First-principles data

With r²SCAN, we obtain for P in place of an interfacial Ru atom in the RuAl(110)/Ti(0001) coincidence cell (most strongly compressed Ru site, area per solute 1.26 nm², surface cells matched 10:18, θ = 5.3°, ε(Ti) = -2.2% and -4.2%) (remark: not checked against measurements; an idealized interface, with no sites tried inside the Ti) an impurity segregation energy with respect to a substitutional lattice site in bulk RuAl (negative if bound) of -0.06 eV.

With r²SCAN, we obtain for RuAl (CsCl prototype), Σ5 (210)[001] symmetric tilt GB, W on Al site (solute at the most compressed Al site of the GB, 1 atom per 1.19 nm²) (remark: not checked against measurements) an impurity segregation energy with respect to a substitutional lattice site in bulk RuAl (negative if bound) of 1.40 eV.